Within DFT (r2SCAN), Sc(Zr) (14-fold site) in Zr6FeSb2 in P31m, #157 (1 in 18) is found to have a density of states within about 0.4 eV of the Fermi level of 0.911 states/eV per atom.